DFT results

| Crystal | System | Method | Remark | Highest recoil energy among the slab's carbon atoms [eV] |
|---|---|---|---|---|
| (0001) plane of graphite | one impact of a neutral 5 eV Ar atom, incidence angle 60° from the surface normal, impact parameters 1.62 and 0.99 Å to two top-layer C atoms, slab at 0 K | r2SCAN molecular dynamics | the total energy wasn't well conserved; one trajectory, not a mean | 0.24 |